Simulation summary

Bi4Te3SSe2 in Pm, -1% uniaxial strain along [001] by GFN1-xTB (tight binding) -> average volume per atom 27.2 Å3/atom
HfPtS4 in P2/m, +2% biaxial strain in the (100) plane, other dimensions held by GW (G0W0 from PBE) (remark: doubtful: the step to a band edge, which was taken from another method's bands, may not hold here) -> calculated electronic band gap 1.38 eV
Ba3SSe2 in P-6m2 by PET-OMat-S+D3(BJ) (machine-learned potential) -> E_f -2.07 eV/atom
NiZnTi2O6 in R3, -3% uniaxial strain along [1-100] by PBEsol (remark: doubtful) -> conduction-band effective mass 2.52 m_e
GaAlP2 in P3m1, -1.2% biaxial strain in the (11-20) plane by PBE -> ε_zz (z normal to the (11-20) plane) 0.745 %
Hg4Cr2As3I3 in Pm, -1.5% biaxial strain in the (100) plane by PBEsol -> magnetic moment 0.66 μB/atom
TaMoCuAl5 in P4/mmm by LDA -> N(E) within ~0.2 eV of E_F 0.429 states/eV per atom
W3MoSe4Te4 in Pmm2, -1% uniaxial strain along [001] by PBE+D3(BJ) -> average volume per atom 22.0 Å3/atom